{"formula": "4H-silicon carbide", "case": "zinc on the carbon site, 4H polytype, neutral defect on the hexagonal C site with 2 unpaired electrons", "xc": "GGA-PBEsol", "remark": "its small supercell probably lowers the symmetry; from a small supercell, whose images affect the defect strongly; sensitive to a small gap between the defect's levels", "on-site spring constant k_min of zinc in the most compliant direction [eV/Å²]": 14.5, "middle eigenvalue of the on-site force-constant matrix of Zn [eV/Å²]": 14.8, "on-site IFC of Zn (stiffest axis) [eV/Å²]": 20.9}